Within LAK with a full core hole on r²SCAN geometries, an O atom (neighbours Zn at 2.05 Å (which has 4 O), In at 2.17 Å (5 O), In at 2.19 Å (3 O), In at 2.30 Å (6 O); 2.94 Å from the defect) at an O vacancy (charge 0; the missing O was bonded to 2 In and 1 Zn; nearest metals In at 1.8 Å, Zn at 2.2 Å, In at 2.5 Å, Ga at 3.3 Å and In at 3.6 Å) in InGaZnO4 in a low-density amorphous state at 4.75 g/cm³ (1 eV smearing, energy calibration from the experimental ZnO peak position) (remark: such values missed their lab check; a learned potential made the glass; includes a lasting rearrangement of the glass) is found to have an E_onset (O K-edge, σ = 0.25 Mb) of 531.07 eV, an O K-edge absorption centroid position in the 528–548 eV window of 538.11 eV, a X-ray absorption peak energy Ep (O K edge, 1st of 4 peaks) of 533.4 eV, an energy of the 2nd of 4 maxima in the oxygen K-edge X-ray absorption spectrum of 535.9 eV, a position of the 3rd of 4 oxygen K-edge X-ray absorption peaks of 538.6 eV and a 4th peak energy in O K-XANES (of 4 peaks) of 541.3 eV.